Computed values

clean RuAl(110) slab, surface Al atom (bonded to 6 Ru and 4 Al, and to I and Ti of the adsorbate; 0.1 Å below the adsorbate-free surface's top heavy atom; one of 2 alike) beside reacted TiI4 (split into I3Ti (on Al and Ru) and I (on Al and Ru)), surface coverage 1.00 nm⁻² | r²SCAN on r²SCAN+rVV10 geometries (remark: other products may be lower) | ground-state partial charge on Al from Bader analysis 1.95 e | Bader charge on core-ionised Al, counting the hole's positive charge 0.42 e | range (max − min) of Al 2p3/2 shifts over like atoms in the initial-state approximation 0.11 eV
bare NiAl(110), surface Al atom (bonded to 6 Ni and 3 Al, and to F of the adsorbate; 0.1 Å above the adsorbate-free surface's top heavy atom) beside reacted WF6 (split into F5W (on Al and Ni) and F (on Al)), coverage 1.08 per nm² | r²SCAN on r²SCAN+rVV10 geometries (remark: other products may be lower) | ground-state partial charge on Al from Bader analysis 1.87 e | Bader charge on core-ionised Al, counting the hole's positive charge 0.48 e
α-Al2O3, carbon atom occupying an aluminum lattice site (CAl), charge state -1 | r2SCAN | net Bader charge of one aluminum atom located 3.2 Å from the centre of the defect 2.52 e | net Bader charge of one aluminum atom located 4.0 Å from the centre of the defect 2.51 e
W2C (space group P-31m, no. 162), aluminum atom occupying a tungsten lattice site (AlW) | r2SCAN | Bader charge on Al 2.21 e | local magnetic moment on Al 0.0 Bohr magnetons | relaxation volume -1.3 Å^3 | d_min(Al-C) 2.10 Å
orthorhombic Hf0.5Zr0.5O2 slab between the (111) surfaces of two TiN electrodes, with a further 5.6 O atoms per square nanometre, added Al atom (bonded to 5 O at 1.83 to 1.96 Å; 3.1 Å into the orthorhombic Hf0.5Zr0.5O2 from the electrode's outer plane that the polarization points towards) at Al on Hf's site (3.1 Å into the orthorhombic Hf0.5Zr0.5O2 from the electrode's outer plane that the polarization points towards) in a stack | r2SCAN (remark: one small model of the interface; the oxide has a head-to-head domain wall) | Bader partial charge q of aluminum (ground state) 2.58 e
2H-AlN, oxygen atom occupying a nitrogen lattice site complexed with a boron atom occupying an aluminum lattice site (ON–BAl), charge -1, atom: Al with 1 O at 1.83 Å and 3 N at 1.87 to 1.88 Å, 1.8 Å from the defect | r2SCAN | ground-state q_Bader(Al) 2.42 e | defect-induced change in the Bader charge on aluminum 0.02 e
amorphous Al2O3 layer between (001)-oriented TiN electrodes with an additional 5.2 oxygen atoms per square nanometre, Al atom (bonded to 4 O at 1.78 to 1.80 Å; 3.2 Å into the amorphous Al2O3 from the electrode's outer plane) in a stack | r2SCAN (remark: one small model of the interface; the stack has a lower, rebuilt form) | Bader partial charge q of aluminum (ground state) 2.58 e | screening charge (electrons gained) on the core-hole atom in bands within roughly 1 eV of E_F 0.00
β-Si3N4(0001) (6.0 NH2/nm², 6.0 NH/nm²), Al atom (in CH3AlCl; bonded to C and Cl, and to 3 N of the surface) of the adsorbed product of the step N-H* + AlMe2Cl → N-AlMeCl* + CH4, surface coverage 0.67 nm⁻² | r²SCAN on r²SCAN+rVV10 geometries (remark: the product may have lower forms) | ground-state partial charge on Al from Bader analysis 2.38 e | Bader charge on core-ionised Al, counting the hole's positive charge 2.52 e | ΔN_Bader of the adsorbate (core-hole state minus ground state, overestimates charge transfer) 0.47
Ru (space group P63/mmc, no. 194), Al substituting for Ru at the unstable stacking fault for 1/3[-12-10] slip on (10-10) | r2SCAN | Q_Bader(Al), site nearest the fault plane 1.91 e | shortest interatomic distance from Al at the site adjacent to the fault plane (closest site) 2.543 Å | aluminum Bader net charge away from the fault (bulk-like site) 2.04 e | Al nearest-neighbour distance far from the fault plane 2.664 Å | relaxation volume at a bulk-like site far from the fault plane 0.8 Å^3
Ta4N3 (space group I4/mmm), Al migration by the vacancy mechanism, an ordered alloy, on Ta's site, paired with a vacancy of Ta | r2SCAN | q_Bader(Al) at the transition state 2.32 e | local magnetic moment on Al in the transition state 0.0 Bohr magnetons | relaxation volume at the saddle point -6.0 Å^3 | d_min(Al-N) at the TS 2.03 Å
zinc-blende AlAs (space group F-43m), interstitial H, charge -1 | r2SCAN | ⟨q_Bader⟩ over 2 Al atoms at 1.9 Å from the defect centre 2.04 e | ⟨q_Bader⟩ over 2 Al atoms at 2.6 Å from the defect centre 2.00 e | net Bader charge of one arsenic atom located 2.8 Å from the centre of the defect -1.99 e | ⟨q_Bader⟩ over 4 As atoms at 2.9 Å from the defect centre -1.98 e | net Bader charge of one arsenic atom located 3.1 Å from the centre of the defect -1.98 e | ⟨q_Bader⟩ over 2 Al atoms at 4.5 Å from the defect centre 2.00 e
one Al atom on free-standing graphene with a six-atom hole (one ring) whose 6 rim atoms are replaced by N, where it lands | r²SCAN+rVV10 | Bader charge on the Al atom 1.61 e | Hirshfeld spin population of Al, N↑ − N↓ 0.81 Bohr magnetons | M_tot 1 Bohr magnetons | d_min(Al–N) 1.94 Å
Ir (space group Fm-3m, no. 225), aluminum diffusion via vacancies, on the Ir sublattice, in a pair with one Ir vacancy | r2SCAN | q_Bader(Al) at the transition state 2.30 e | local magnetic moment on Al in the transition state 0.0 Bohr magnetons | relaxation volume at the saddle point -3.1 Å^3 | d_min(Al-Ir) at the TS 2.42 Å
Al substituted at the Ru position in non-crystalline Ru50Ta50, arithmetic mean over sites | r2SCAN (remark: a learned potential made the glass) | Bader charge on the Al atom 1.53 e | volume assigned to aluminum by Bader partitioning of the charge density 7.2 Å^3 | magnetic moment of Al 0.0 Bohr magnetons | d_NN of Al 2.49 Å
single Al interstitial in densified amorphous SiO2, charge state +2, ground-state site in each structural model, averaged over models | r2SCAN (remark: the glass is a bond-switching model) | Bader charge on the Al atom 1.85 e | M_tot 1 Bohr magnetons
one Al atom on free-standing monolayer GaSe with one Se vacancy in the upper face, where it lands from below | r²SCAN+rVV10 | Bader charge on the Al atom 0.79 e | Hirshfeld spin population of Al, N↑ − N↓ 0.00 Bohr magnetons | M_tot 1 Bohr magnetons | d_min(Al–Se) 2.80 Å